DFT results

| formula | space group | theory | result |
|---|---|---|---|
| C16H11NO | P-1, no. 2 | r²SCAN+rVV10 | effective mass of holes at an angle of 14° to [111] 3.8 m_0; effective mass of holes at an angle of 19° to [11−1] 7.0 m_0; effective mass of holes at an angle of 23° to [1−10] 20 m_0 |
| Ba3Mn3N5 | P-1, no. 2 | r²SCAN | hole band mass in a direction inclined at 4° to [001] 1.2 m_0; effective mass of holes at 15° to the ac-plane normal 8.7 m_0; effective mass of holes at 22° to the a-axis 22 m_0 |
| Sr2NbMoO6 | C2/m, no. 12 | r²SCAN+U | mh* normal to the bc plane 1.6 m_0; hole effective mass along the c axis 3.4 m_0; hole eff. mass (b direction) 3.5 m_0 |
| Ca2MgI6 | P-31m, no. 162 | r²SCAN+rVV10 | mh (∥ ab) 2.4 m_0; hole effective mass along the c axis 0.42 m_0 |
| C6HCl6N | Pbcm, no. 57 | r²SCAN+rVV10 | hole eff. mass (b direction) 1.3 m_0; hole effective mass along the c axis 1.7 m_0 |
| LaTaN3 | C2/m, no. 12 | r²SCAN | hole eff. mass (b direction) 1.1 m_0; hole effective mass along the c axis 1.4 m_0; mh* normal to the bc plane 4.5 m_0 |
| SrAgBr2Cl | P2_1/m, no. 11 | r²SCAN+rVV10 | hole eff. mass (b direction) 0.88 m_0; effective mass of holes in the a direction 3.5 m_0 |
| TlFe(PO4)2 | I-4m2 | r²SCAN+U | mh (∥ ab) 3.0 m_0; hole effective mass along the c axis 9.4 m_0 |
| ZnGa2Po4 | P-42m, no. 111 | r²SCAN+rVV10 | mh (∥ ab) 0.48 m_0; hole effective mass along the c axis 0.59 m_0 |
| LiBiNiF6 | P4_2nm, no. 102 | r²SCAN+U | mh (∥ ab) 13 m_0; hole effective mass along the c axis 5.4 m_0 |
| K4Na3AgCl8 | R-3m, no. 166 | r²SCAN+rVV10 | mh (∥ ab) 9.1 m_0; hole effective mass along the c axis 21 m_0 |
| CsAg3S2 | C2/m | r²SCAN | hole eff. mass (b direction) 0.33 m_0; effective mass of holes at an angle of 23° to [101] 3.4 m_0; effective mass of holes at an angle of 10° to [10−1] 14 m_0 |
| MnInZrF7 | Cmcm, no. 63 | r²SCAN+U | hole effective mass along the c axis 7.2 m_0; hole eff. mass (b direction) 12 m_0; effective mass of holes in the a direction 16 m_0 |
| NaIn(PO4)F | C2/c, no. 15 | r²SCAN | effective mass of holes at an angle of 10° to [101] 2.6 m_0; hole eff. mass (b direction) 4.9 m_0; effective mass of holes at an angle of 2° to [10−1] 14 m_0 |
| SrBi2S4 | R-3m | r²SCAN+rVV10 | mh (∥ ab) 0.90 m_0; hole effective mass along the c axis 14 m_0 |
| LaAuSe2 | Pbcm, no. 57 | r²SCAN+rVV10 | effective mass of holes in the a direction 0.55 m_0; hole effective mass along the c axis 1.2 m_0; hole eff. mass (b direction) 2.3 m_0 |